Q: What does AFQMC on cohesion (with the RPA's size correction) give for ilmenite-type ZnGeO₃ (space group R-3)?
A: The cohesive energy by AFQMC is 4.549 eV per atom and the share of the cohesive energy that comes from correlation is 43 %.

Task: estimate the AFQMC on cohesion (with the RPA's size correction) result for Sn₂ZrO₆ (space group P-31m).
Answer: cohesive energy by AFQMC 5.705 eV per atom and share of the cohesive energy that comes from correlation 40 %